First-principles data

The Li_Zn–Si_Ga pair in IGZO (InGaZnO4) (P2/m) (ordered cation arrangement, most stable geometry at each charge q) was studied in HSE06 (remark: the supercell may bias an open shell's anisotropy; not checked against measurements), where its lowest principal value of the defect elastic dipole, q = +1, Fermi energy at the valence-band maximum (expansion positive) equals -10.1 eV, its intermediate principal component of the defect elastic dipole in charge state +1, Fermi energy at the valence-band maximum, positive for a defect that expands the host equals -3.6 eV and its largest principal value of the elastic dipole tensor in charge state +1 with the Fermi level at the VBM (positive for lattice expansion) equals 4.6 eV.
the reaction MoF* + H* → Mo* + HF* on Mo/N-terminated β-Mo2N(001) was studied in r2SCAN+rVV10//rev-vdW-DF2 (remark: the same calculation in rev-vdW-DF2 missed its lab check; the saddle is only one stage's, and another may be higher; DFT didn't follow the whole path), where its activation energy relative to the separately adsorbed reactants equals 2.47 eV.
the reaction Ru(EtCp)(dmpd)* → Ru(CH3C(CH)CHC(CH2)CH3)(EtCp)* + H* on Ru(0001) precovered with 1.3 (EtCp) per nm² (1.59 nm² cell, dmpd: 2,4-dimethylpentadienyl) was studied in optB88-vdW//rev-vdW-DF2 (remark: the same calculation in rev-vdW-DF2 missed its lab check on clean surfaces' barriers; the barrier may be too high, as the path starts above the reactants' lowest state; any barrier to entering the layer is left out), where its E_TS − E(gas-phase reactant) equals -0.40 eV.
interstitial O2 in a-InGaZnO with In:Ga:Zn = 4:1:1 (mean over sites next to voids) was studied in HSE06 (remark: a learned potential made the glass; not checked against measurements, and a related check on crystals missed), where its transition level (0/2-) below E_c equals 0.45 eV, its acceptor level (0/1-) below E_c equals 0.56 eV and its double acceptor level (1-/2-) below E_c equals 0.35 eV.
the gas-phase ligand exchange TiBr4 + AlI3 → TiBr3I + AlBrI2 was studied in PBE0-D3(BJ)//ωB97X-D3(BJ) (remark: not checked against measurements), where its enthalpy change of the reaction at 298 K equals 1.9 kJ/mol.
Within r2SCAN + a wind-force scattering model, the jump of one matrix silicon atom into an adjacent vacant silicon site in calcium disilicide (CaSi2) (R-3m) (3.87 Å hop between symmetry-equivalent Si sites (Wyckoff 6c, shortest bond Si–Si 2.38 Å), jump vector (0, 1, 0) in fractional coordinates) (remark: this method missed its lab check; may be far off, as the crystal has few carriers; may depend on the cell's size; the calculated sign isn't robust) is found to have an electromigration wind-force coefficient K, Z*_wind × ρ, with j parallel to the jump vector (negative = force in the direction of electron flow) of -147 μΩ-cm.
Within LC-ωPBE-D3(BJ)/SMD//B3LYP-D4, the aqueous cleavage of the B-N bond of B(OH)2-NHB(NH2)2 (a cluster model of boron nitride) by HF with H3O⁺ (extra explicit H2O: 3, etchant: 1 mol/L, preassociated, mechanism: associative, path: alternative to lowest found) (remark: this method missed its lab check) is found to have a Gibbs energy of activation at 25 °C taken as the largest increase from the reactants or any preceding minimum of 52.8 kJ/mol.
The O vacancy in monoclinic hafnium dioxide (threefold-coordinated O site, neutral charge state, defect concentration 1×10²⁰ cm⁻³, directionally averaged) was studied in HSE06 (partly with r2SCAN force constants) + T-matrix and Boltzmann transport (remark: the same calculation in r2SCAN missed its lab check; the host's anharmonic force constants fit less well than usual; a lower structure may have been missed; this charge state may not be the stable one), where its κ_lat(200 K) equals 17.6 W/(m·K), its κ_lat(400 K) equals 8.71 W/(m·K) and its κ_lat(600 K) equals 5.99 W/(m·K).
The reaction Ga* + F* + HCl(g) → GaCl* + HF(g) at a top Ga atom (originally bonded to 3 F and 2 O) on fluorinated β-Ga2O3 (010) surface with an F coverage of 11.6 nm⁻² (1.37 nm^2 surface supercell) was studied in r2SCAN+rVV10 (remark: not checked against measurements; the surface is metastable, as it has a lower form), where its reaction energy for uptake of the ligand equals -0.38 eV.
a Ga dangling bond back-bonded to three N atoms near the Al2O3/Al0.25Ga0.75N(0001) interface (0.9 Å into the Al0.25Ga0.75N from interface 1, the Ga face, (0001), of Al0.25Ga0.75N against Al2O3, total charge 0, reaction: Ga-H + HF → Ga-F + H2) was studied in HSE06 (remark: one path at one site in one model; an end point may not be fully relaxed; not checked against measurements), where its energy of the initial state with respect to a lone neutral passivated site and a free HF molecule equals 0.66 eV, its ΔE_TS relative to a lone neutral passivated DB and HF gas equals 0.99 eV and its reaction energy for infinitely separated reactants and products equals -0.82 eV.
Within ωB97M-V/SMD//B3LYP-D4, the third transition state for cleavage of the Al–N bond in the AlN cluster model Al(OH)2(H2O)-NHAl(OH)2(H2O) by HF2⁻ in aqueous solution (3 further explicit waters, etchant at 1 mol/L, a path on which the metal first binds the new group; at this point: Al-N breaks) is found to have a bond order (Wiberg) of the Al–N linkage to the departing fragment of 0.09, an IAO partial charge of the central Al of 1.58 e and a partial charge on the leaving nitrogen from intrinsic atomic orbital analysis of -1.08 e.
The reaction MoO2Cl2 → MoO2Cl2* (between the inhibitors) at a full inhibitor layer of aniline (bound by aniline → C6H6N* + ½ H2; 4.5 per nm²) on bare (100) face of TiN (simulation cell cross-section 1.78 nm²) was studied in optB88-vdW//r2SCAN+rVV10 (remark: not checked against measurements; its electronic state is in doubt; the top may be a constrained point on the way into the layer), where its activation barrier from the adsorbed state equals 1.15 eV.
the reaction CH3C(CH)NC(CH3)NC(CH2)CH2* → CH3C(C)NC(CH3)NC(CH2)CH2* + H* on Cu(111) was studied in harmonic transition-state theory on RPBE//rev-vdW-DF2, where its log10 k_fwd (s⁻¹) at 200 °C equals -6.4, its log10 k_fwd (s⁻¹) at 300 °C equals -3.0, its log10 k_fwd (s⁻¹) at 400 °C equals -0.5 and its 300 °C reverse rate constant per site at unit coverages, log10(k/s⁻¹) equals 6.7.
H interstitial in amorphous In2O3 (independent structural model 7 with 180 atoms) was studied in DD-PBE0 (remark: a learned potential made the glass; the activation energy is too high, to judge by measurements), where its migration energy for long-range transport measured from the global-minimum site, charge state +1 equals 1.30 eV.
Within PBE0-D3(BJ) on r2SCAN+rVV10 geometries, one H2 molecule in low-k organosilicate glass (SiCOH) with a 1:1 CH3:Si ratio (Si22C22O33H66 supercell) (guest in the most stable position of one cell, its centre 2.7 Å from the nearest atom of the empty glass, nearest guest–host pair H–H at 2.46 Å) (remark: not checked against measurements; the glass is a bond-switching model) is found to have an energy of solution from the gas phase (negative if energetically favourable) of -0.14 eV.
A freestanding [001]-oriented nanowire, 0.96 nm in diameter, of copper dialuminide (CuAl2) (I4/mcm) (24-atom Al16Cu8 repeat unit) was studied in r2SCAN (remark: partly reconstructed from the ideal cut), where its DOS at E_F equals 0.264 states/(eV atom).
Within RPBE//rev-vdW-DF2, the conversion of adsorbed Mo(CH2CHCH2)2 and adsorbed oxygen into adsorbed Mo(CH2CHCH2)(CH2CHCH) and adsorbed OH on Mo(110) (remark: this method puts whole depositions too far uphill) is found to have a reaction energy with each species adsorbed separately of 0.84 eV.
Within PBEsol + spin-orbit coupling + Landauer transport, the [1-210] symmetric tilt grain boundary with boundary plane (10-12) in hcp Hf (remark: the same calculation in r2SCAN missed its lab check) is found to have an AR of 1.15 fΩ m², an average probability of electron reflection of 39.0 % and an area-normalized Landauer conductance of 0.3390 ×10¹⁵ S/m².
an adlayer of Cp on Mo/Si-terminated tetragonal MoSi2(110) (cell cross-section 1.25 nm^2) was studied in r2SCAN+rVV10//rev-vdW-DF2 (remark: not checked against measurements), where its E_f per adsorbate at 0.8 nm⁻² (average, referenced to CH4(g) and H2(g)) equals 5.61 eV, its E_f per adsorbate at 1.6 nm⁻² (average, referenced to CH4(g) and H2(g)) equals 5.69 eV, its E_f per adsorbate at 2.4 nm⁻² (average, referenced to CH4(g) and H2(g)) equals 5.75 eV, its E_f per adsorbate at 3.2 nm⁻² (average, referenced to CH4(g) and H2(g)) equals 5.93 eV, its E_f per adsorbate at 4.0 nm⁻² (average, referenced to CH4(g) and H2(g)) equals 6.28 eV and its E_f per adsorbate at 4.8 nm⁻² (average, referenced to CH4(g) and H2(g)) equals 6.53 eV.
Mg (I4/mmm) was studied in RPBE (remark: not checked against measurements; the lattice has imaginary phonons at 295 K in one or more functionals), where its combined area of the spin-up and spin-down Fermi surfaces equals 35.5 Å⁻², its Fermi velocity averaged over the Fermi surface equals 12.4 ×10⁵ m/s and its DOS at E_F equals 0.435 states/(eV atom).
Within r2SCAN, a Si dangling bond with mixed back-bonding (two O, one Si) near SiO2-covered Si(001), model 2 (0.9 Å into the amorphous SiO2 from interface 1, total charge 0, reaction: Si-H + H′2 → Si-H′ + HH′) (remark: one path at one site in one model; only H's modes are counted; the same calculation in HSE06 missed its lab check) is found to have a ZPE(TS) − ZPE(initial state), H isotope of 0.015 eV, a ZPE(TS) − ZPE(initial state), D isotope of 0.011 eV, a ZPE correction to the reverse activation energy (H) of 0.044 eV, a ΔE_ZPE,rev (D) of 0.031 eV, a ZPE correction to the reaction energy (H) of -0.028 eV and a reaction ZPE change, products minus reactants, with D of -0.020 eV.
Tricarbonyl(trimethylenemethane)ruthenium adsorbed on a full inhibitor layer of butylphosphonic acid (bound by BuPO3H2 → PC4H10O3* + ½ H2; 5.4 per nm²) on bare W(110) surface (simulation cell cross-section 1.48 nm²) was studied in r2SCAN+rVV10 (remark: not checked against measurements), where its energy of molecular adsorption, with negative values meaning bound equals -0.48 eV.
*SiCl2I2 → *SiCl2I + *I on CoSi2(111) (Si-terminated) was studied in rev-vdW-DF2, where its breaking Si-I bond distance at the TS equals 2.81 Å, its magnitude of the TS imaginary frequency with the slab atoms held fixed equals 35 1/cm, its net Bader charge of the adsorbate at the transition state equals -0.15 e and its zero-point energy correction to the forward activation energy equals -0.03 eV.
The reaction O-[C4H12NSi]* + Hf(NO3)4 → O-Hf(NO3)3* + [C4H12NSi]NO3 at a full inhibitor layer of bis(dimethylamino)dimethylsilane (bound by SiMe2(NMe2)2 + H* → SiC4H12N* + C2H7N; 2.1 per nm²), less one molecule per cell, on amorphous SiO2 with 4.1 OH per nm² (1.45 nm² cell) was studied in r2SCAN+rVV10 (remark: not checked against measurements; one patch of a glass that a learned potential made; the reference layer relaxed to a lower form; the slab has a lower form), where its E_TS − E(separated reactants) equals 1.04 eV, its activation barrier from the adsorbed state equals 1.95 eV, its reaction energy before product desorption, relative to the separated reactants equals -0.08 eV and its ΔE_rxn (separated reactants → separated products) equals 0.98 eV.
Within HSE06 ΔSCF on r2SCAN geometries, the V_Sn defect in tetragonal rutile stannic oxide (charge -4, atom: Sn with 6 O at 1.95 to 2.15 Å, 3.1 Å from the defect) (remark: such values missed their lab check, which had only other elements) is found to have a ΔE_B(Sn 3d) relative to the perfect crystal of -1.99 eV.
Within rev-vdW-DF2, the reaction TaH2(Cp)* → TaH(Cp)* + H* on Si-terminated TaSi2(10-12) (remark: this method missed its lab check; the surface itself rearranges) is found to have an E_TS − E_IS, with the adsorbed reactant as initial state of 0.26 eV.
the reaction Ni(Cp)* → Ni(cyclo[CCHCHCHCH])* + H* on Ni-terminated δ-Ni2Si(100) (axes b < a < c) was studied in r2SCAN+rVV10//rev-vdW-DF2 (remark: the same calculation in rev-vdW-DF2 missed its lab check), where its E_TS − E_IS, with the adsorbed reactant as initial state equals 0.74 eV.
Within rev-vdW-DF2//r2SCAN+rVV10, the reaction HfCl4 → HfCl3* + Cl* at a full inhibitor layer of ethanol (bound by EtOH + OH* → C2H5O* + H2O; 5.6 per nm²), less one molecule per cell, on Cu2O(100) with bridging OH at an areal density of 5.6/nm², standing in for copper's native oxide (simulation cell cross-section 1.43 nm²) (remark: not checked against measurements; a product has no bond to the surface, and might desorb) is found to have a reaction energy before product desorption, relative to the separated reactants of -1.43 eV.
Within r2SCAN+rVV10, the reaction Si-O + HF → Si-F + H-O of one molecule with one Si-O bond in Si30B8O72 model of borosilicate glass with four B for every 15 Si (at the saddle point for breaking a typical 1.61 Å bond between the Si under attack (4 O neighbors) and the leaving O (2 Si neighbors, bond angle 148°)) (remark: the glass is a bond-switching model) is found to have a q_Bader(attacked Si) of 3.28 e, a leaving O Bader charge of -1.56 e, a Bader charge on the F atom of the molecule of -0.81 e and a partial charge (Bader) on the transferred H of 0.69 e.
Within r2SCAN + spin-orbit coupling + Boltzmann transport with a constant mean free path, Bi2Pd3S2 (I2_13) (DFT-r2SCAN optimised crystal structure) (remark: the same calculation in r2SCAN missed its lab check) is found to have a normal Hall coefficient at 295 K (low field, negative for n-type conduction) of 0.022 ×10⁻¹⁰ m³/C.
Br-atom loss on electron ionization of gaseous CdBr2 (products: CdBr⁺ + Br + 2 e⁻) was studied in ωB97M-V//ωB97X-D3(BJ) (remark: not checked against measurements), where its thermochemical reaction threshold ΔE(0 K) equals 11.77 eV.
Within RPBE-D3//r2SCAN+rVV10, PH3 on a fluorinated bixbyite Y2O3(111) slab with 3.1 F in bridging sites per nm² (not dissociated, surface concentration 0.52E14 cm-2) (remark: not checked against measurements) is found to have a binding energy to the surface (negative if bound) of -0.55 eV.